Ta2NiS4 (space group P-3m1) by v2-sregTM -> density of electronic states g(E) within roughly 0.2 eV on either side of the Fermi level 0.415 states/eV per atom, spin polarization around the Fermi energy -9.17 %, maximum site-projected spin moment 0.872 μ_B
ScNbRuRh (space group F-43m) by DFT (PBEsol) -> density of electronic states g(E) within roughly 0.2 eV on either side of the Fermi level 0.803 states/eV per atom, mean magnitude of the group velocity on the Fermi surface 3.267 10⁵ m/s, G_H 43.20 GPa, Young's modulus E in the Hill approximation 120.9 GPa, C11 229.6 GPa, C12 187.2 GPa
Zn3In (space group Cmcm), (110) surface, 9.7 Å film by HSE06 hybrid DFT (remark: doubtful) -> density of electronic states g(E) within roughly 0.2 eV on either side of the Fermi level 0.301 states/eV per atom
Ta4W5 (101) (space group No. 139), 12.1 Å thin film by DFT (PBEsol) -> density of electronic states g(E) within roughly 0.2 eV on either side of the Fermi level 0.802 states/eV per atom
Ba3Sr2Pd (space group Immm), (100) surface, 8.7 Å film by HSE06 hybrid DFT -> density of electronic states g(E) within roughly 0.2 eV on either side of the Fermi level 0.839 states/eV per atom
ScZrIn (space group P63/mmc), (10-10) surface, 17.3 Å film by r2SCAN+D3(BJ)-ATM (remark: doubtful: the cells may differ in a second way, such as a distortion that only some of them made, so their differences needn't come from the stated change) -> density of electronic states g(E) within roughly 0.2 eV on either side of the Fermi level 1.027 states/eV per atom
Ni6GeTe2 (space group I4mm), (100) surface, 7.4 Å film by DFT (PBEsol) -> density of electronic states g(E) within roughly 0.2 eV on either side of the Fermi level 0.877 states/eV per atom
Cr6Rh5Pt (001) (space group No. 71), 5.6 Å thin film by DFT (PBEsol) (remark: doubtful) -> density of electronic states g(E) within roughly 0.2 eV on either side of the Fermi level 1.601 states/eV per atom, spin polarization around the Fermi energy 1.19 %